First-principles data

compound	system	functional	remark	energy relative to the polar o-phase (Pca2_1) [meV per formula unit]
vacancy-compensated Ga-doped Hf0.5Zr0.5O2 in the antipolar Pbca structure, 6.25% Ga on cation sites, 1.56% V_O on O sites	σ = 0, single SQS configuration, Hf15Zr15Ga2O63	LDA	not checked against measurements	-3.8
monoclinic P21/c phase of HfO2 with 12.5% substitutional Mo on the cation sublattice, compensated by vacancies on 6.25% of the same sublattice	σ = 0, single SQS configuration, Hf26Mo4O64	LDA	not checked against measurements	-50.9
antipolar orthorhombic (Pbca) HfO2 with N on 9.38% of the anion sites and compensating vacancies on 4.69% of the O sites	stress-free, Hf32O55N6 cell	r²SCAN	not checked against measurements	-7.2
tetragonal (P42/nmc) HfO2 with Nd on 6.25% of the cation sites and compensating vacancies on 1.56% of the O sites	stress-free, one quasi-random Hf30Nd2O63 cell	r²SCAN+rVV10	this method missed its lab check; the tetragonal cell is distorted, and is tetragonal only on average	31.6
monoclinic (P21/c) Hf0.5Zr0.5O2 with Y on 3.12% of the cation sites and Ta on 3.12% of the cation sites	stress-free, one quasi-random Hf15Zr15YTaO64 cell	r²SCAN+rVV10	not checked against measurements	-35.7
non-polar orthorhombic (Pbcn) Hf0.5Zr0.5O2 with Sn on 6.25% of the cation sites and uncompensated vacancies on 1.56% of the O sites	stress-free, one quasi-random Hf15Zr15Sn2O63 cell	r²SCAN	not checked against measurements	35.9
Al,Ti-codoped m-HfO2 (P21/c), 12.5% Al and 6.25% Ti per cation site, compensating V_O on 3.12% of O sites	σ = 0, single SQS configuration, Hf26Al4Ti2O62	PBEsol	not checked against measurements; the polar phase is strongly distorted	-72.6
monoclinic (P21/c) ZrO2 with Al on 12.5% of cation sites and F on 6.25% of anion sites	σ = 0, single SQS configuration, Zr28Al4O60F4	r²SCAN+rVV10	not checked against measurements; the polar phase is strongly distorted; a more distorted form of the stress-free polar phase is lower	-44.6
Y,Sc-codoped m-ZrO2 (P21/c), 6.25% Y and 6.25% Sc per cation site, compensating V_O on 3.12% of O sites	σ = 0, single SQS configuration, Zr28Y2Sc2O62	r²SCAN	not checked against measurements; a more distorted form of the stress-free polar phase is lower	-41.3
Y,Ge-codoped t-Hf0.5Zr0.5O2 (P42/nmc) with 12.5% Y and 6.25% Ge on the cation sublattice and 3.12% of O sites vacant for charge compensation	σ = 0, single SQS configuration, Hf13Zr13Y4Ge2O62	PBEsol	the same calculation in r2SCAN+rVV10 missed its lab check	-36.8
Al,Sc-codoped t-HfO2 (P42/nmc) with 6.25% Al and 6.25% Sc on the cation sublattice and 3.12% of O sites vacant for charge compensation	σ = 0, single SQS configuration, Hf28Al2Sc2O62	r²SCAN	the same calculation in r2SCAN+rVV10 missed its lab check; the tetragonal cell is distorted, and is tetragonal only on average	-20.9
Sm-doped monoclinic Hf0.5Zr0.5O2 (P21/c) with Sm on 18.8% of cation sites and charge-compensating vacancies on 4.69% of O sites	σ = 0, single SQS configuration, Hf13Zr13Sm6O61	PBEsol	not checked against measurements; the polar phase is strongly distorted; a more distorted form of the stress-free polar phase is lower	-19.9
antipolar o-HfO2 (Pbca) with 6.25% of cation sites occupied by Sc and 6.25% by Nb	σ = 0, single SQS configuration, Hf28Sc2Nb2O64	PBEsol	not checked against measurements	-14.0
Gd-Nb co-doped Pbcn HfO2 (6.25 cat.% Gd, 6.25 cat.% Nb)	σ = 0, single SQS configuration, Hf28Gd2Nb2O64	r²SCAN	not checked against measurements	19.0
vacancy-compensated Sb-doped Hf0.5Zr0.5O2 in the antipolar Pbca structure, 6.25% Sb on cation sites, 1.56% V_O on O sites	σ = 0, single SQS configuration, Hf15Zr15Sb2O63	LDA	not checked against measurements	-7.2
antipolar orthorhombic (Pbca) Hf0.5Zr0.5O2 with Lu on 12.5% of the cation sites and Ta on 12.5% of the cation sites	stress-free, one quasi-random Hf12Zr12Lu4Ta4O64 cell	r²SCAN	not checked against measurements	-12.6